Simulation summary

| formula | space group | case | theory | result |
|---|---|---|---|---|
| GaAlBAs3 | Imm2, No. 44 | (100) surface plane, 7.5-Å-thick slab | r²SCAN | electron affinity 4.5 eV |
| Na2SiTeO6 | R3, No. 146 | - | DD-r2SCANH | calculated widest gap near the Fermi level 7.367 eV; calculated gap between filled and empty levels 7.367 eV |
| Y2Pd3ZnSi4 | P-4m2, No. 115 | Ni dopant on a Pd site (NiPd) (5-fold site), 1 of 12 replaced | GGA-PBEsol | density of states within about 0.4 eV of the Fermi level 0.332 states/eV per atom |
| Ta3GaC2 | P63/mmc, No. 194 | neutral Ta-site vacancy (VTa) (3-fold site), simulation box of 48 atoms | r²SCAN | density of states within about 0.4 eV of the Fermi level 0.251 states/eV per atom |